Task: estimate the r2SCAN+rVV10 result for the yttrium aluminum iodide YAlI6 (space group P-1, #2).
Answer: density 4.40 g/cm³, energy above competing phases 27 meV/atom and cohesive energy 3.25 eV/atom

Q: What does hybrid DFT (HSE06) give for Ag2ZnSiO4 (space group Pc, #7)?
A: The calculated least direct gap is 2.30 eV, the calculated band gap with spin-orbit coupling is 2.17 eV, the density is 5.87 g/cm³ and the energy above competing phases is 12 meV/atom.

Q: What does HSE06+D3 give for Cs4Na3CaAsTe3 (space group C2/m, #12)?
A: The formation energy is -1.1 eV/atom.

Task: estimate the the study of a defect in HSE06 (with r2SCAN's lattice and size correction) result for a V_O center in NaNbTeO6 (space group R3, #146).
Answer: defect's donor level by HSE06, below the conduction-band bottom 1.80 eV and distance of the anion vacancy's deepest level from a band edge, by HSE06 1.80 eV

Task: estimate the r2SCAN+U result for the nickel osmium oxide Ni37Os2O40 (space group P1, #1).
Answer: formation energy -1.2 eV/atom

Task: estimate the r2SCAN+rVV10 result for CdGaBr3 (space group Pnma).
Answer: shear modulus 10 GPa and Young's modulus 24 GPa

Q: What does r2SCAN with spin-orbit coupling give for Sr23CuW7ReO48 (space group P1, #1)?
A: The spin splitting at the valence edge in r2SCAN is 6 meV, the linear coefficient of the valence edge's spin splitting in r2SCAN is 0.03 eV Å, the share of Rashba's pattern in the valence edge's spins in r2SCAN is 0.00 %, the split-off energy of the conduction edge in r2SCAN is 0.48 eV and the spin splitting at the conduction edge in r2SCAN is 0.000 meV.

Task: estimate the DFT (r2SCAN) result for the (110) surface of gallium tantalum oxide GaTaO4 (space group I4_1md, #109).
Answer: surface energy 1.2 J/m2